First-principles data

β-Ga₂O₃ [C2/m], Be-vacancy pair (BeGa–VO), Ga site with 4 O neighbours at a mean 1.84 Å and O site with 3 Ga neighbours at a mean 1.91 Å, magnetic moment 1 μ_B at q = 0 and 0 μ_B at q = -1, metastable configuration at q = -1 by DD-r2SCAN (remark: one charge is never the lowest (negative U)) → mass-weighted displacement ΔQ between the charge states (0/-1) 5.68 amu^½ Å, largest displacement of an atom between the charge states (0/-1) 0.55 Å
a Si vacancy near the interface of HfO2 on Si(001), 1.7 Å into the Si from interface 1, the upper (001) face of Si against HfO2, at a site bonded to 4 Si by HSE06 (remark: one site in one model; one charge is only metastable; the defect moves or rebonds away from this site; includes a wider rearrangement of the stack; the carrier is trapped on other atoms nearby; not converged with the cell's size; this method missed its lab check; includes rebonding) → mass-weighted displacement ΔQ between the charge states (0/-2) 22.9 amu^½ Å
baddeleyite-type HfO₂, Ti-N pair (Ti_Hf–Nᵢ), μ_tot(q = +2) = 1 μB, μ_tot(q = +1) = 0 μB by HISS → mass-weighted displacement ΔQ between the charge states (+2/+1) 3.42 amu^½ Å, largest displacement of an atom between the charge states (+2/+1) 0.52 Å
diamond cubic Si, C at an interstitial site (Cᵢ), μ_tot(q = +1) = 1 μB, μ_tot(q = 0) = 0 μB by HISS → mass-weighted displacement ΔQ between the charge states (+1/0) 0.91 amu^½ Å, largest displacement of an atom between the charge states (+1/0) 0.08 Å
4H-SiC, C-vacancy pair (CSi–VSi), at the h site of Si and the k site of Si, spin moment 3 μB in charge state -1 and 2 μB in charge state -2 by HSE06 (remark: the spin is unsure) → mass-weighted displacement ΔQ between the charge states (-1/-2) 0.69 amu^½ Å, largest displacement of an atom between the charge states (-1/-2) 0.05 Å
HfZrO4 [Pc], N on O's site, on the O site with 2 Hf + 2 Zr neighbours at a mean 2.19 Å, net spin 0 μB at charge +5 and 1 μB at charge +4, in a metastable form at charge +5 by HSE06 (remark: it has rearranged away from the named sites; one charge is never the lowest (negative U); an unsure charge correction; a lower structure may be missing) → mass-weighted displacement ΔQ between the charge states (+5/+4) 3.04 amu^½ Å, largest displacement of an atom between the charge states (+5/+4) 0.19 Å
zinc-blende Si₀.₅Ge₀.₅, Si-site Ir (IrSi), atomically ordered alloy, net magnetization 1 μB/cell (q = 0), 0 μB/cell (q = -1) by HSE06 (remark: the same atoms are lower as another defect; the spin is unsure) → mass-weighted displacement ΔQ between the charge states (0/-1) 3.35 amu^½ Å, largest displacement of an atom between the charge states (0/-1) 0.15 Å
monoclinic ZrO₂ [P2₁/c], Zr-site Pt (PtZr), M_tot = 1 μ_B at q = -3, M_tot = 0 μ_B at q = -4, metastable state at q = -4 by DD-r2SCAN (remark: one charge is never the lowest (negative U); it has rearranged away from the named sites) → mass-weighted displacement ΔQ between the charge states (-3/-4) 5.68 amu^½ Å, largest displacement of an atom between the charge states (-3/-4) 0.35 Å